Simulation summary

According to PBEsol0, InTaO4 (No. 65) (at the lattice parameters of InVO4) has a theoretical energy band gap of 5.0 eV.

At the DFT-PBEsol level, Cd3MgZn2O6 (No. 157) (-1% strain applied along the [11-20] axis) shows a theoretical energy band gap of 0.3 eV.

According to DFT-r2SCAN, ordered Zr0.5Ti0.5S2 (No. 125) has a theoretical energy band gap of 0.6 eV.

At the HSE06@PBE level, wurtzite AlN (P63mc) (+3.6% shear strain between [0001] and [11-20]) shows a theoretical energy band gap of 5.6 eV. As measured, unstrained AlN (wurtzite, P63mc) has a band gap of 6.2 eV (300 K, direct).

According to GLLB-SC, Ga3PAs2 (No. 9) (+2.25% biaxial (010) strain at constant perpendicular cell length) has a theoretical energy band gap of 1.1 eV.

According to DFT-PBEsol, Ni2Cu2N (No. 123) has a theoretical energy band gap of 0.0 eV.

According to DFT-HSE06, ordered InP0.5As0.5 (No. 25) has a theoretical energy band gap of 0.6 eV.

At the rSCAN level, Rb2AgInCl6 double perovskite shows a theoretical energy band gap of 1.4 eV.